Calculations on indium antimonide (InSb) (-2% uniaxial strain along [110]) with LDA yield an energy relative to the unstrained cell of 2.451 meV/atom and a uniaxial stress, positive in tension of -1.200 GPa. Calculations on O6 Pb2 Sb1 Y1 [C2/m, monoclinic] (+3% shear strain between [001] and [010]) with MACE-MPA-0 (machine-learned potential) yield an energy relative to the unstrained cell of 2.428 meV/atom and a shear stress of 1.750 GPa. Calculations on Cu3Au-type Ni3In (+2% uniaxial strain along [110]) with MACE-MPA-0 (machine-learned potential) yield an energy relative to the unstrained cell of 2.843 meV/atom and a uniaxial stress, positive in tension of 3.333 GPa. With r2SCAN+D3(BJ)-ATM, we obtain for Ca2ThS4 [Cmmm] (-3% uniaxial strain along [001]) an energy relative to the unstrained cell of 7.384 meV/atom and a uniaxial stress, positive in tension of -2.916 GPa. Calculations on InGaTe2 [P3m1] (+1.2% biaxial strain in the (0001) plane) with PET-OMat-S+D3(BJ) (machine-learned potential) yield an energy relative to the unstrained cell of 2.047 meV/atom and a mean in-plane stress, positive in tension of 0.823 GPa. Calculations on Cl3 In1 K1 [R3, rhombohedral] (+1% biaxial strain in the (0001) plane) with PET-OMAD-S (machine-learned potential) yield an energy relative to the unstrained cell of 0.513 meV/atom and a mean in-plane stress, positive in tension of 0.263 GPa. Calculations on B1 cadmium oxide (+1.6% biaxial strain in the (001) plane, other dimensions held) with HISS yield an energy relative to the unstrained cell of 6.746 meV/atom and a mean in-plane stress, positive in tension of 5.022 GPa. Calculations on C1 Ge4 Si1 [P3m1, trigonal] (+2.25% uniaxial strain along [1-100]) with HSE06 yield an energy relative to the unstrained cell of 4.139 meV/atom and a uniaxial stress, positive in tension of 3.116 GPa.